DFT results

[PET-OMat-S (machine-learned potential)] W₃Ge [Pm-3n, #223], neutral antisite tungsten on the germanium sublattice (W_Ge), 32-atom supercell, W-rich conditions: E_f = 0.37 eV
[PBEsol] Mg2Ga [P-62m]: ΔE_f = -0.15 eV atom⁻¹; vs experimental value: Mg2Ga (P-62c): formation enthalpy = -27.2 kJ/mol (derived from measured fusion and liquid mixing enthalpies, fusion and mixing calorimetry)
[PBEsol] Sr5Mg4Zn [P4/mmm] (remark: without LO-TO splitting): highest phonon wavenumber at q = 0 (without LO–TO splitting) = 174 1/cm
[r²SCAN] HfZr₆In [P-6m2, #187], tantalum-on-zirconium substitution (Ta_Zr) (site 1 of 2), doped with 5.56% tantalum: N(E) within ~0.4 eV of E_F = 0.903 states/eV per atom
[r²SCAN] Ti₃Pd₂PtGe₂Si [Amm2, #38]: E_mix (ref. Ti₃Pd₃Ge₂Si and Ti₃Pt₃Ge₂Si, both P-62m) = -5.097 meV per atom
[PBEsol] Zr₂TiGeO₈(010) surface [Imm2, #44], d_slab = 9.9 Å: surface formation energy = 0.82 J/m^2
[PBEsol] chalcopyrite CdGeAs2 [I-42d], Mn substituting for Cd, 1 in 8 (remark: doubtful): substitution energy E_sub = 0.74 eV
[LDA] K₂CdSnS₄(100) surface [I-4, #82], d_slab = 14.5 Å: E_vac − E_CBM = 3.81 eV
[r²SCAN] Zr₂Ti₂VN₅ [R3m, #160], sulfur-on-nitrogen substitution (S_N) (next to 3 V and 3 Zr), 1 out of 20 (remark: doubtful: the cells may be in different spin or electronic states, so their differences needn't come from the stated change): spin polarisation near the Fermi level = -2.01 %, net spin magnetic moment per cell = 0.279 μ_B, largest on-site spin moment = 1.614 μ_B
[r²SCAN] SrAu₂Sn₂ [P2₁/m, #11]: lattice parameter a = 4.752 angstrom, lattice parameter b = 4.670 angstrom, length of lattice vector c = 11.36 angstrom, density = 9.480 g/cm^3, avg. NN distance r_NN = 2.870 angstrom, β (conventional cell) = 91.60 deg
[rev-vdW-DF2] Pd₂CuSn [P4/mmm, #123]: N(E) within ~0.4 eV of E_F = 0.482 states/eV per atom
[r²SCAN] cubic CuRh₂O₄ (remark: doubtful: the cell's symmetry or starting geometry may have kept it from a lower structure): lattice parameter a = 8.507 angstrom